Task: estimate the DFT (r2SCAN) result for a (110) slab of MoCr (space group Pm-3m) (12.7 Å film).
Answer: work function φ 4.67 eV

Q: What does DFT (PBEsol) give for a (100) slab of SrPtGa3 (space group I4mm) (6.5 Å film)?
A: The work function φ is 3.82 eV.

Task: estimate the DFT (r2SCAN) result for the (100) surface of La3Pd (space group Pnma) (7.2 Å film).
Answer: work function φ 2.85 eV

Task: estimate the DFT (r2SCAN) result for a (010) slab of Ti2Ni2GeSi (space group Pmc21) (14.0 Å film).
Answer: work function φ 3.92 eV

Q: What does DFT (r2SCAN) give for a (010) slab of WSi2C3 (space group Imm2) (9.6 Å film)?
A: The work function φ is 5.36 eV.

Task: estimate the DFT (PBEsol) result for a (110) slab of Sc2FeAg (space group P4/mmm) (6.6 Å film) (remark: doubtful).
Answer: work function φ 3.89 eV

Task: estimate the DFT (LDA) result for a (100) slab of In4SbTe3 (space group I4/mmm) (6.1 Å film).
Answer: work function φ 4.69 eV

Q: What does vdW-DF3-opt1 give for the (010) surface of TcP3 (space group Pnma) (6.1 Å film)?
A: The work function φ is 4.95 eV.

Q: What does DFT (PBEsol) give for a (110)-cut slab of Ti2FeIn (about 8 Å thick (on the ordered crystal's own axes), with Ga for the outermost In)?
A: The work function φ is 4.32 eV.

Q: What does DFT (r2SCAN) give for the (0001) surface of Sc4Rh2Ga (space group R-3m) (14.5 Å film)?
A: The work function φ is 2.77 eV.

Q: What does DFT (PBEsol) give for a (110) slab of Fe2IrAl3 (space group P4/mmm) (8.2 Å film)?
A: The work function φ is 4.82 eV.

Task: estimate the DFT (PBEsol) result for a (10-10) slab of CaPtGe (space group P-62m) (6.1 Å film).
Answer: work function φ 2.62 eV

Q: What does r2SCAN+rVV10 give for a (100) slab of VCr7 (space group I4/mmm) (6.0 Å film)?
A: The work function φ is 5.04 eV.

Task: estimate the rMS-RPBEl result for a (100) slab of BaZn2AlSn (space group I4mm) (6.9 Å film).
Answer: work function φ 3.39 eV

Q: What does DFT (PBEsol) give for a (10-10) slab of Ti3Ir2Zn3 (space group P-62m) (6.0 Å film)?
A: The work function φ is 4.17 eV.

Q: What does DFT (PBEsol) give for a (001)-cut slab of Ag4Cu (about 9 Å thick ({111} on the underlying cubic axes), with Zn for the outermost Ag)?
A: The work function φ is 4.54 eV.

Task: estimate the DFT (r2SCAN) result for a (10-10) slab of MgCu2 (space group P63/mmc) (8.5 Å film).
Answer: work function φ 3.72 eV

Task: estimate the DFT (PBEsol) result for the (10-11) surface of 4H-Ag (space group P63/mmc) (4.2 Å film).
Answer: work function φ 4.67 eV
Experiment gives Ag (fcc, Fm-3m) a work function of 4.26 eV.

Q: What does DFT (r2SCAN) give for a (10-10) slab of FeCo5 (space group P-62m) (11.1 Å film)?
A: The work function φ is 4.48 eV.

Q: What does vdW-DF2 give for the (100) surface of CaRuNiGa2 (space group I-4m2) (8.3 Å film)?
A: The work function φ is 3.75 eV.

Q: What does HSE12s give for a (10-10)-cut slab of Fe6Co5Ni (about 10 Å thick ({211} on the underlying cubic axes), with Ru for the outermost Fe) (remark: doubtful: the cells may differ in a second way, such as a distortion that only some of them made, so their differences needn't come from the stated change)?
A: The work function φ is 4.14 eV.

Q: What does optPBE-vdW give for a (100) slab of ScRhCoSi2 (space group I-4m2) (5.8 Å film)?
A: The work function φ is 4.61 eV.

Q: What does DFT (PBEsol) give for a (10-10) slab of Cs3Rb2CuSb2 (space group R-3m) (9.0 Å film)?
A: The work function φ is 1.72 eV.

Q: What does DFT (r2SCAN) give for a (11-20) film of Mo2C (about 10 Å thick, with W for the outermost Mo)?
A: The work function φ is 4.29 eV.

Q: What does optB88-vdW give for a (110) slab of LaAuCuGa2 (space group P4/nmm) (6.5 Å film)?
A: The work function φ is 3.60 eV.

Task: estimate the HSE03 result for a (110) slab of ordered ZrIn0.5Al0.5 (space group Pmmm) (10.0 Å film).
Answer: work function φ 4.14 eV

Q: What does DFT (r2SCAN) give for a (100) slab of Ag2TeI4 (space group I4/m) (4.0 Å film)?
A: The work function φ is 5.84 eV.

Q: What does TASK give for a (110)-cut slab of MgZrNi2 (about 9 Å thick)?
A: The work function φ is 3.56 eV.

Task: estimate the r2SCAN+SOC result for the (100) surface of TiTa8 (space group I4/mmm) (4.9 Å film).
Answer: work function φ 3.72 eV

Q: What does DFT (r2SCAN) give for a (101) slab of Ta5Ga3 (space group I4/mcm) (11.3 Å film)?
A: The work function φ is 4.27 eV.

Task: estimate the hybrid DFT (HSE06) result for a (101) slab of Mo4Rh5Zn (space group P4/mmm) (8.1 Å film).
Answer: work function φ 4.21 eV

Task: estimate the HSE12s result for a (001) slab of NiCu3 (space group Pmmn) (8.6 Å film).
Answer: work function φ 4.62 eV